Simulation summary

At the r²SCAN+rVV10 level, Rb$_{2}$PbCl$_{4}$ (I4/mmm, #139) shows a magnetic moment per atom of 0.0 Bohr magnetons per atom.

At the r²SCAN level, SrIr (Pnma, #62) (spin polarization neglected) shows an average volume per atom of 28 Å³ per atom.